Formula	System	Functional	Remark	Result
pair of neutral Ga and Hf atoms in vacuum	lowest electronic state found, relative to the separated-atom limit	scalar-relativistic MP2	not checked against measurements; lacks spin-orbit coupling, which matters here	interaction energy (1.6 Å apart) 11.55 eV; interaction energy (1.8 Å apart) 4.543 eV; interaction energy (2 Å apart) 1.242 eV; interaction energy (2.2 Å apart) -0.612 eV; interaction energy (2.4 Å apart) -1.337 eV
pair of neutral S and Ir atoms in vacuum	lowest electronic state found, relative to the separated-atom limit	scalar-relativistic CCSD(T)	not checked against measurements	interaction energy (0.45 Å apart) 2373.5 eV; interaction energy (0.5 Å apart) 1709.1 eV; interaction energy (0.6 Å apart) 945.0 eV; interaction energy (0.7 Å apart) 558.5 eV; interaction energy (0.8 Å apart) 339.3 eV; interaction energy (0.9 Å apart) 206.6 eV
pair of neutral Al and Cs atoms in vacuum	lowest electronic state found, relative to the separated-atom limit	scalar-relativistic ωB97M-V	not checked against measurements	interaction energy (1.2 Å apart) 71.38 eV; interaction energy (1.3 Å apart) 51.47 eV; interaction energy (1.4 Å apart) 36.92 eV; interaction energy (1.5 Å apart) 26.36 eV; interaction energy (1.6 Å apart) 18.79 eV; interaction energy (1.8 Å apart) 9.585 eV
an isolated pair of neutral Na and Co atoms	lowest electronic state found, relative to the separate atoms	scalar-relativistic PBE0	not checked against measurements	interaction energy (0.45 Å apart) 799.3 eV; interaction energy (0.5 Å apart) 580.0 eV; interaction energy (0.6 Å apart) 328.3 eV; interaction energy (0.7 Å apart) 200.2 eV; interaction energy (0.8 Å apart) 126.0 eV; interaction energy (0.9 Å apart) 78.58 eV
pair of neutral He and Mo atoms in vacuum	lowest electronic state found, relative to the separated-atom limit	scalar-relativistic Hartree-Fock	not checked against measurements	interaction energy (0.07 Å apart) 9958.9 eV; interaction energy (0.1 Å apart) 5815.6 eV; interaction energy (0.125 Å apart) 4025.9 eV; interaction energy (0.15 Å apart) 2917.5 eV; interaction energy (0.2 Å apart) 1701.6 eV; interaction energy (0.25 Å apart) 1104.9 eV
pair of neutral Zn and W atoms in vacuum	lowest electronic state found, relative to the separated-atom limit	scalar-relativistic r²SCAN	not checked against measurements; lacks spin-orbit coupling, which matters here	interaction energy (1.6 Å apart) 12.01 eV; interaction energy (1.8 Å apart) 4.974 eV; interaction energy (2 Å apart) 1.573 eV; interaction energy (2.2 Å apart) 0.049 eV; interaction energy (2.4 Å apart) -0.551 eV
pair of neutral Ar and La atoms in vacuum	lowest electronic state found, relative to the separated-atom limit	scalar-relativistic PBE0	not checked against measurements	interaction energy (2 Å apart) 5.393 eV; interaction energy (2.2 Å apart) 2.687 eV; interaction energy (2.4 Å apart) 1.255 eV; interaction energy (2.6 Å apart) 0.580 eV; interaction energy (2.8 Å apart) 0.280 eV; interaction energy (3 Å apart) 0.151 eV
an isolated pair of neutral K atoms	lowest electronic state found, relative to the separate atoms	scalar-relativistic MP2	not checked against measurements	interaction energy (3 Å apart) -0.021 eV; interaction energy (3.25 Å apart) -0.224 eV
an isolated pair of neutral Cl and Lu atoms	lowest electronic state found, relative to the separate atoms	scalar-relativistic r²SCAN	not checked against measurements	interaction energy (0.7 Å apart) 524.6 eV; interaction energy (0.8 Å apart) 323.0 eV; interaction energy (0.9 Å apart) 201.1 eV; interaction energy (1 Å apart) 126.5 eV; interaction energy (1.1 Å apart) 81.70 eV; interaction energy (1.2 Å apart) 53.62 eV
pair of neutral Ar and Pb atoms in vacuum	lowest electronic state found, relative to the separated-atom limit	scalar-relativistic PBE0	not checked against measurements	interaction energy (0.7 Å apart) 711.6 eV; interaction energy (0.8 Å apart) 434.6 eV; interaction energy (0.9 Å apart) 276.1 eV
pair of neutral V and Pb atoms in vacuum	lowest electronic state found, relative to the separated-atom limit	scalar-relativistic CCSD(T)	not checked against measurements; lacks spin-orbit coupling, which matters here; less sure, as one determinant describes the pair poorly	interaction energy (1.6 Å apart) 16.59 eV
pair of neutral Rh and In atoms in vacuum	lowest electronic state found, relative to the separated-atom limit	scalar-relativistic r²SCAN	not checked against measurements	interaction energy (1.4 Å apart) 42.09 eV; interaction energy (1.5 Å apart) 26.25 eV; interaction energy (1.6 Å apart) 15.84 eV; interaction energy (1.8 Å apart) 4.624 eV; interaction energy (2 Å apart) -0.006 eV; interaction energy (2.2 Å apart) -1.837 eV
pair of neutral Zr and I atoms in vacuum	lowest electronic state found, relative to the separated-atom limit	scalar-relativistic r²SCAN	not checked against measurements; r2SCAN's free Zr atom has a configuration that isn't the lowest in CCSD(T)	interaction energy (1.1 Å apart) 178.6 eV; interaction energy (1.2 Å apart) 122.9 eV; interaction energy (1.3 Å apart) 84.89 eV; interaction energy (1.4 Å apart) 58.46 eV; interaction energy (1.5 Å apart) 39.74 eV; interaction energy (1.6 Å apart) 26.47 eV
pair of neutral K and W atoms in vacuum	lowest electronic state found, relative to the separated-atom limit	scalar-relativistic CCSD(T)	not checked against measurements; lacks spin-orbit coupling, which matters here; less sure, as one determinant describes the pair poorly	interaction energy (2.2 Å apart) 0.986 eV; interaction energy (2.4 Å apart) -0.025 eV; interaction energy (2.6 Å apart) -0.647 eV; interaction energy (2.8 Å apart) -0.998 eV
an isolated pair of neutral Cr and Y atoms	lowest electronic state found, relative to the separate atoms	scalar-relativistic Hartree-Fock	not checked against measurements	interaction energy (2 Å apart) 3.755 eV; interaction energy (2.2 Å apart) 2.309 eV
pair of neutral Li and Os atoms in vacuum	lowest electronic state found, relative to the separated-atom limit	scalar-relativistic Hartree-Fock	not checked against measurements; lacks spin-orbit coupling, which matters here	interaction energy (1.3 Å apart) 9.027 eV; interaction energy (1.4 Å apart) 6.263 eV; interaction energy (1.5 Å apart) 4.407 eV; interaction energy (1.6 Å apart) 3.102 eV; interaction energy (1.8 Å apart) 1.444 eV; interaction energy (2 Å apart) 0.546 eV
pair of neutral Na and Sn atoms in vacuum	lowest electronic state found, relative to the separated-atom limit	scalar-relativistic Hartree-Fock	not checked against measurements; the basis may hold a barely bound electron too tightly	interaction energy (0.2 Å apart) 9937.6 eV
pair of neutral Ga and Ta atoms in vacuum	lowest electronic state found, relative to the separated-atom limit	scalar-relativistic ωB97M-V	not checked against measurements	interaction energy (0.35 Å apart) 7915.2 eV; interaction energy (0.4 Å apart) 5339.2 eV; interaction energy (0.45 Å apart) 3735.9 eV; interaction energy (0.5 Å apart) 2683.8 eV; interaction energy (0.6 Å apart) 1431.6 eV; interaction energy (0.7 Å apart) 780.1 eV
pair of neutral Al and Cr atoms in vacuum	lowest electronic state found, relative to the separated-atom limit	scalar-relativistic LDA	not checked against measurements	interaction energy (1.6 Å apart) 4.057 eV; interaction energy (1.8 Å apart) 1.077 eV; interaction energy (2 Å apart) -0.466 eV; interaction energy (2.2 Å apart) -1.282 eV; interaction energy (2.4 Å apart) -1.730 eV
pair of neutral S and Pd atoms in vacuum	lowest electronic state found, relative to the separated-atom limit	scalar-relativistic CCSD(T)	not checked against measurements	interaction energy (2 Å apart) -2.571 eV
an isolated pair of neutral Tl and Pb atoms	lowest electronic state found, relative to the separate atoms	scalar-relativistic LDA	not checked against measurements	interaction energy (0.45 Å apart) 8505.2 eV; interaction energy (0.5 Å apart) 5958.5 eV; interaction energy (0.6 Å apart) 3186.9 eV; interaction energy (0.7 Å apart) 1829.2 eV; interaction energy (0.8 Å apart) 1090.2 eV; interaction energy (0.9 Å apart) 671.1 eV
pair of neutral C and In atoms in vacuum	lowest electronic state found, relative to the separated-atom limit	scalar-relativistic ωB97M-V	not checked against measurements	interaction energy (1 Å apart) 48.25 eV; interaction energy (1.1 Å apart) 30.86 eV; interaction energy (1.2 Å apart) 19.55 eV; interaction energy (1.3 Å apart) 12.04 eV; interaction energy (1.4 Å apart) 7.023 eV; interaction energy (1.5 Å apart) 3.699 eV
pair of neutral Ga and Nb atoms in vacuum	lowest electronic state found, relative to the separated-atom limit	scalar-relativistic r²SCAN	not checked against measurements	interaction energy (2.2 Å apart) -1.421 eV; interaction energy (2.4 Å apart) -2.049 eV
an isolated pair of neutral Ba and Lu atoms	lowest electronic state found, relative to the separate atoms	scalar-relativistic ωB97M-V	not checked against measurements	interaction energy (1.5 Å apart) 43.08 eV; interaction energy (1.6 Å apart) 30.16 eV; interaction energy (1.8 Å apart) 14.93 eV; interaction energy (2 Å apart) 7.511 eV; interaction energy (2.2 Å apart) 3.628 eV; interaction energy (2.4 Å apart) 1.726 eV
pair of neutral Te and La atoms in vacuum	lowest electronic state found, relative to the separated-atom limit	scalar-relativistic r²SCAN	not checked against measurements; r2SCAN's free La atom has a configuration that isn't the lowest in CCSD(T)	interaction energy (1.2 Å apart) 153.0 eV; interaction energy (1.3 Å apart) 107.4 eV; interaction energy (1.4 Å apart) 75.30 eV; interaction energy (1.5 Å apart) 52.41 eV; interaction energy (1.6 Å apart) 36.29 eV; interaction energy (1.8 Å apart) 16.20 eV
single gas-phase pair of neutral Rh atoms	lowest electronic state found, relative to the separated-atom limit	scalar-relativistic Hartree-Fock	not checked against measurements	interaction energy (1.4 Å apart) 31.05 eV; interaction energy (1.5 Å apart) 20.28 eV; interaction energy (1.6 Å apart) 13.43 eV; interaction energy (1.8 Å apart) 6.911 eV; interaction energy (2 Å apart) 3.479 eV; interaction energy (2.2 Å apart) 1.264 eV
pair of neutral Cr and Ge atoms in vacuum	lowest electronic state found, relative to the separated-atom limit	scalar-relativistic LDA	not checked against measurements	interaction energy (2 Å apart) -1.684 eV; interaction energy (2.2 Å apart) -2.300 eV
pair of neutral Ne and In atoms in vacuum	lowest electronic state found, relative to the separated-atom limit	scalar-relativistic ωB97M-V	not checked against measurements	interaction energy (1.8 Å apart) 2.862 eV; interaction energy (2 Å apart) 1.366 eV; interaction energy (2.2 Å apart) 0.665 eV; interaction energy (2.4 Å apart) 0.320 eV; interaction energy (2.6 Å apart) 0.147 eV; interaction energy (2.8 Å apart) 0.060 eV
pair of neutral Br and Tl atoms in vacuum	lowest electronic state found, relative to the separated-atom limit	scalar-relativistic r²SCAN	not checked against measurements; lacks spin-orbit coupling, which matters here	interaction energy (1.1 Å apart) 155.7 eV; interaction energy (1.2 Å apart) 100.6 eV; interaction energy (1.3 Å apart) 65.57 eV; interaction energy (1.4 Å apart) 42.74 eV; interaction energy (1.5 Å apart) 27.52 eV; interaction energy (1.6 Å apart) 17.21 eV
pair of neutral Sb and Cs atoms in vacuum	lowest electronic state found, relative to the separated-atom limit	scalar-relativistic PBE0	not checked against measurements	interaction energy (0.35 Å apart) 10015.5 eV; interaction energy (0.4 Å apart) 7019.6 eV; interaction energy (0.45 Å apart) 5040.7 eV; interaction energy (0.5 Å apart) 3719.2 eV; interaction energy (0.6 Å apart) 2074.8 eV; interaction energy (0.7 Å apart) 1239.5 eV
pair of neutral O and Kr atoms in vacuum	lowest electronic state found, relative to the separated-atom limit	scalar-relativistic ωB97M-V	not checked against measurements	interaction energy (0.45 Å apart) 826.2 eV; interaction energy (0.5 Å apart) 613.4 eV; interaction energy (0.6 Å apart) 358.1 eV; interaction energy (0.7 Å apart) 215.1 eV; interaction energy (0.8 Å apart) 127.2 eV; interaction energy (0.9 Å apart) 74.13 eV
pair of neutral Ne and P atoms in vacuum	lowest electronic state found, relative to the separated-atom limit	scalar-relativistic r²SCAN	not checked against measurements	interaction energy (0.1 Å apart) 11157.3 eV; interaction energy (0.125 Å apart) 7836.1 eV; interaction energy (0.15 Å apart) 5790.8 eV; interaction energy (0.2 Å apart) 3445.6 eV; interaction energy (0.25 Å apart) 2178.8 eV; interaction energy (0.3 Å apart) 1442.1 eV